crystal	space group	functional	energy of formation [eV per atom]	measured
Tl4Mg3MnF12	Im-3m	r²SCAN+U	-2.96	-
CsTl2VCl6	R-3, no. 148	r²SCAN+U+rVV10	-1.52	-
Cs6MnTe4	P63mc, no. 186	r²SCAN+rVV10	-1.20	-
La3Cu3Al	Cmcm	DFT-r2SCAN	-0.26	-
Zn2Ga5	R-3m, no. 166	DFT-r2SCAN	0.10	-
Rb2BaHg2S4	C2/m	r²SCAN+rVV10	-1.14	-
NaY3F10	Fm-3m, no. 225	DFT-r2SCAN	-4.24	-
AgCuPO4	I-4, no. 82	DFT-r2SCAN	-1.47	-
Pt2Cu3Zn	Cmmm, no. 65	DFT-r2SCAN	-0.28	-
NbRuRhIr	Pmmm, no. 47	DFT-r2SCAN	-0.50	-
Ag2S	P212121	DFT-r2SCAN	-0.10	Ag2S (P21/c): formation enthalpy -32.6 kJ/mol
La3CmO4Cl4	Pmm2, no. 25	DFT-r2SCAN	-3.45	-
LaVSe4	P-1, no. 2	r²SCAN+rVV10	-1.31	-
BaZnPb	P63/mmc, no. 194	DFT-r2SCAN	-0.56	-
Fe2Zn3	I4/mmm, no. 139	DFT-r2SCAN	-0.01	-
SrLaMg2Ru	P4/mmm, no. 123	DFT-r2SCAN	-0.11	-
NaPuF4	P4/mmm, no. 123	r²SCAN+U	-3.80	-
Cs2CuNiCl6	I4/mmm, no. 139	r²SCAN+U+rVV10	-1.46	-
Cr2Pt9Ge	P4/mmm, no. 123	DFT-r2SCAN	-0.29	-
CeTa4O12	I4/mmm, no. 139	DFT-r2SCAN	-3.15	-
Na4Ho3YSe8	R-3m, no. 166	r²SCAN+rVV10	-1.99	-
KScVCl6	P-31c, no. 163	r²SCAN+U+rVV10	-2.13	-
Ba2Au3ZnSn4	P-4m2, no. 115	DFT-r2SCAN	-0.61	-
LaYPd2In4	Amm2, no. 38	DFT-r2SCAN	-0.76	-
CsCu2TcBr8	C2/m, no. 12	r²SCAN+U+rVV10	-0.75	-
Mn2NiN	P63/mmc, no. 194	DFT-r2SCAN	-0.33	-
Se2O3F2	P-1, no. 2	r²SCAN+rVV10	-1.14	-
BaFe(BO3)2	P-1	r²SCAN+U	-2.43	-
Li2GeSeS2	Cmc21, no. 36	DFT-r2SCAN	-0.99	-
YHfN2	R-3m, no. 166	DFT-r2SCAN	-1.98	-
LaY2Sc2	P4/mbm, no. 127	DFT-r2SCAN	0.11	-
CaRhPd2In4	R-3m, no. 166	DFT-r2SCAN	-0.54	-